Computed values

formula & symmetry & theory & result & experimental value \\
\hline
monoclinic CuNbO$_2$(CO$_3$) & P2$_1$ & r2SCAN+rVV10 & calculated density 4.13 g/cm³; formation energy with respect to competing phases 111 meV/atom; energy of cohesion 5.91 eV atom⁻¹ & - \\
tetragonal Mn$_2$N & P4$_2$/mnm & DFT (r2SCAN) & calculated density 6.01 g/cm³; energy of cohesion 4.24 eV atom⁻¹; N(E$_F$) 0.283 per eV per atom & Mn2N (phase not stated): density 6.572 g/cm³ (X-ray density) \\
YSc3Te6 & Fdd2 & r2SCAN+rVV10 & calculated density 5.33 g/cm³; energy of cohesion 4.69 eV atom⁻¹ & - \\
Cu2Mg2O3 & P2 & DFT (r2SCAN) & calculated density 5.02 g/cm³; formation energy with respect to competing phases 54 meV/atom; energy of cohesion 4.68 eV atom⁻¹; N(E$_F$) 0.05 per eV per atom & - \\
AlHf2O3 & Amm2 & DFT (r2SCAN) & calculated density 7.98 g/cm³; formation energy with respect to competing phases 98 meV/atom; energy of cohesion 7.02 eV atom⁻¹; N(E$_F$) 0.13 per eV per atom & - \\
CdSnAs & P63mc & r2SCAN+rVV10 & calculated density 5.85 g/cm³; formation energy with respect to competing phases 38 meV/atom; energy of cohesion 2.70 eV atom⁻¹; N(E$_F$) 0.06 per eV per atom & - \\
tetragonal Fe$_3$Ni$_4$ & I4/mmm & DFT (r2SCAN) & calculated density 8.53 g/cm³; formation energy with respect to competing phases 84 meV/atom; energy of cohesion 4.69 eV atom⁻¹; N(E$_F$) 0.75 per eV per atom & - \\
trigonal MgMnFeS$_3$ & P3m1 & r2SCAN+rVV10 & calculated density 3.82 g/cm³; formation energy with respect to competing phases 72 meV/atom; energy of cohesion 4.28 eV atom⁻¹ & - \\
Cu(OH)Br & P21/c & r2SCAN+rVV10 & calculated density 4.54 g/cm³; formation energy with respect to competing phases 7 meV/atom; energy of cohesion 3.45 eV atom⁻¹ & - \\
rhombohedral NaBiO$_2$ & R$\bar{3}$m & r2SCAN+rVV10 & calculated density 7.41 g/cm³; energy of cohesion 3.74 eV atom⁻¹ & - \\
monoclinic CaSn(CO$_3$)$_2$ & P2$_1$/c & DFT (r2SCAN) & calculated density 3.40 g/cm³; formation energy with respect to competing phases 65 meV/atom; energy of cohesion 5.68 eV atom⁻¹ & - \\
monoclinic Ba$_2$SiSb$_6$ & C2/m & DFT (r2SCAN) & calculated density 5.61 g/cm³; formation energy with respect to competing phases 42 meV/atom; energy of cohesion 3.24 eV atom⁻¹; N(E$_F$) 0.11 per eV per atom & - \\